First-principles data

formula & case & theory & remark & result \\
\hline
Al(C2H5)3 adsorbed on Al-terminated RuAl(100) precovered with 11.2 F per nm² & 1.07 nm² cell & rev-vdW-DF2 & the layer rearranges into a higher form than its reference, and a lower one may exist; it may split as it lands & shortest bond from adsorbate C to surface Al 2.07 Å; longest Al-C bond length within the adsorbate 2.51 Å; longest C-C bond length within the adsorbate 1.54 Å \\
gaseous Ag(PMe3) & name: (trimethylphosphine)silver & binary-encounter-Bethe (BEB) theory on G0W0 levels//ωB97X-D3(BJ) & not checked against measurements & total electron-impact ionization cross section at 50 eV 19.7 Å²; total electron-impact ionization cross section at 70 eV 20.4 Å²; total electron-impact ionization cross section at 100 eV 19.6 Å²; total electron-impact ionization cross section at 200 eV 15.4 Å²; total electron-impact ionization cross section at 500 eV 9.08 Å²; total electron-impact ionization cross section at 1000 eV 5.52 Å² \\
c-In2O3 & pair made of an indium monovacancy and a zinc atom occupying an indium lattice site, In sites: CN = 6 to O, d_avg = 2.18 Å, and CN = 6 to O, d_avg = 2.19 Å, M = 2 μB (q = 0), 1 μB (q = -1) & HSE06 & the host also self-traps holes; such energies were too low in their lab check & vertical emission energy if radiative (hole capture at charge -1) 0.32 eV \\
beta-Si3N4 & pair made of a germanium atom occupying a silicon lattice site and a germanium atom occupying a silicon lattice site, charge -1, spin 1/2, about C1 symmetry, nucleus: N with 2 Si at 1.66 to 1.69 Å and 1 Ge at 1.93 Å, 1.93 Å from the atom with the most spin & PBEsol on HSE06 geometries & this charge is never the stable one & isotropic ¹⁴N hyperfine coupling a 80.4 MHz; axial ¹⁴N hyperfine coupling b (A∥ = a + 2b) 6.70 MHz; quadrupole coupling eQVzz/h of ¹⁴N -1.78 MHz; net spin on the atom (in its Voronoi cell) 0.158 electrons \\
Al-O bond breaking by HCl(aq) in Al2O3 modeled as an Al(OH)F(H2O)-OAl(OH)2(H2O) cluster & 3 additional explicit water molecules, 1 M preassociated etchant, incoming ligand binds to the metal first & PBE0-D3(BJ)/SMD//B3LYP-D4 & this method missed its lab check; includes the metal's uptake of water; the metal may hold too few waters; forms with a further bridge, which can be much lower, were left out & Gibbs energy of the second transition state relative to the separated reactants (Al-O breaks, 25 °C) 9.6 kJ/mol \\
monoclinic HfO2(-111) ALD starting surface with 2.3 terminal hydroxyls and 2.3 bridging hydroxyls (OH) per nm² & reaction O-H* + VCl4 → O-VCl3* + HCl (first ligand exchange), 1.31 nm² surface cell & HSE06-D3(BJ)//r2SCAN+rVV10 & r2SCAN+rVV10 missed its lab check on barriers; a higher saddle may lie on the way; a lower path may exist; no saddle was found; other bonds change too; the path ends above the lowest product, and the step's own rise may be far lower & overall barrier (largest rise from any state to a later one, desorption included) 2.25 eV \\
hydroxylated wurtzite ZnO(0001) (5.6 bridging OH/nm²) & surface Zn atom (bonded to 3 O, and to O of the adsorbate; 1.4 Å below the adsorbate-free surface's top heavy atom) beside the adsorbed product of the step OH* + MeOH → OMe* + H2O, adsorbate coverage of 0.92 per nm² & r2SCAN ΔSCF on r2SCAN+rVV10 geometries & the slab has an unscreened polarization field; the slab's own field lowers the top's lines by roughly 0.2 eV against the substrate's; the product may have lower forms & core-level Zn 2p3/2 binding-energy shift (relative to the substrate's own line) 0.26 eV; initial-state part of the Zn 2p3/2 shift (relative to the substrate's own line) 0.17 eV \\
bare Si(100), with buckled dimers (p(2×2)) & C atom (bonded to 2 H, N and C; one of 4 alike) of intact adsorbed SiH2(NEt2)2, coverage 0.42 per nm² & PBEsol ΔSCF on r2SCAN+rVV10 geometries & its lab check passed, but had no case like this; partly dissociated, with a bond stretched by over 18%; at best metastable, as a reacted form is lower & core-level C 1s binding energy (from the vacuum level of the adsorbate-free surface, calibrated to one measured line) 290.52 eV \\
hexafluoroacetylacetone (enol) adsorbed on a free monolayer of WSe2 & molecular adsorption, coverage 0.66 nm⁻² & rev-vdW-DF2//r2SCAN+rVV10 & not checked against measurements & adsorption energy (negative if bound) -0.48 eV \\
pristine GaN (10-10) facet & surface N atom (bonded to H and 3 Ga; level with the adsorbate-free surface's top heavy atom) beside reacted HCOOH (split into CHO2 (on Ga) and H (on N)), adsorbate coverage of 1.01 per nm² & r2SCAN ΔSCF on r2SCAN+rVV10 geometries & its lab check passed, but had no case like this; other products may be lower & core-level N 1s binding energy (from the vacuum level of the adsorbate-free surface, calibrated to one measured line) 403.14 eV; core-level N 1s binding-energy shift (relative to the substrate's own line) 1.35 eV; initial-state part of the N 1s shift (relative to the substrate's own line) 0.75 eV; final-state (screening) part of the N 1s shift (relative to the substrate's own line) 0.60 eV \\
a-InGaZnO (In:Ga:Zn = 3:2:1) & O atom (bonded to 2 In and 1 Ga; to 2 In and 2 Ga without the defect; 2.67 Å from the defect) at an O vacancy (charge +2; the missing O was bonded to 2 In, 1 Ga and 1 Zn; nearest metals Ga at 2.0 Å, In at 2.1 Å, Zn at 2.2 Å, In at 2.2 Å and In at 3.4 Å) & LAK on r2SCAN geometries & such values missed their lab check; a learned potential made the glass & quadrupole coupling C_Q of ¹⁷O 3.17 MHz \\
wurtzite AlN & titanium atom occupying an aluminum lattice site, charge 0, spin 1/2, about Cs symmetry, nucleus: Al with 4 N at 1.87 to 1.90 Å, 3.13 Å from the atom with the most spin, mean of 2 alike & HSE06 & - & net spin on the atom (in its Voronoi cell) 0.003 electrons; net s spin on the atom (in its PAW sphere) 0.001 electrons; net p spin on the atom (in its PAW sphere) 0.001 electrons \\
O3/α-cristobalite SiO2(101) with 4.9 Cl nm⁻² & coverage 0.61 per nm², reacted: O3Cl (with Cl from the surface, on Si) & HSE06-D3//r2SCAN+rVV10 & not checked against measurements; other products may be lower & reactive adsorption energy from the gas (negative if exothermic) -0.34 eV \\
Langmuir–Hinshelwood step Co(acac)2* + O* → Co(acac)* + CH3C(O)2CHC(CH3)O* over Co(0001) & acac: acetylacetonate & harmonic transition-state theory on rev-vdW-DF2 & this method missed its lab check on barriers; only an estimate, as no saddle converged & log10 of the forward rate constant in s⁻¹ (200 °C, per site at unit coverages) -13.3; log10 of the forward rate constant in s⁻¹ (300 °C, per site at unit coverages) -8.8; log10 of the forward rate constant in s⁻¹ (400 °C, per site at unit coverages) -5.6; log10 of the backward rate constant in s⁻¹ (300 °C, per site at unit coverages) -0.9 \\
aqueous Ti(OH)2F-OTi(OH)3 + H2O2 reaction (Ti–O cleaved, etchant O–O bond preserved, TiO2 cluster model) & microsolvated by 3 extra waters, 1 mol/L etchant, metal binds the entering ligand first & ωB97M-V/C-PCM//B3LYP-D4 & this method missed its lab check; the metal has fewer neighbors than in many solids, so may react far more easily than its film; the metal may hold too few waters; ωB97M-V's barriers on metals are below measured ones; forms with a further bridge, which can be much lower, were left out & Gibbs energy barrier at 25 °C (largest rise from the reactants or any minimum reached first) 61.3 kJ/mol; log10 of the Eyring rate per bond in s⁻¹ (25 °C, 1 mol/L of etchant) 2.1 \\
reaction HCOOH* + Br* → HCOO* + HBr* on Mo(321) precovered with 6.3 Br per nm² & surface cell area 1.11 nm² & rev-vdW-DF2 & not checked against measurements & reaction energy (each species adsorbed separately) 1.02 eV \\